## HfZrSeS3, 2D slab
HSE06 results
remark: doubtful: it includes the strain energy of another functional's geometry
mixing energy relative to isostructural HfZrSe4 and HfZrS4 sheets: 1.815 meV per atom